| Formula | Symmetry | Functional | Remark | Mixing energy relative to WV3Se8 and WMo3Se8 in the Cm structure [meV per atom] |
|---|---|---|---|---|
| monoclinic Mo1 Se8 V2 W1 | Cm | r2SCAN+D3(BJ) | doubtful: it includes the strain energy of another functional's geometry | 15.61 |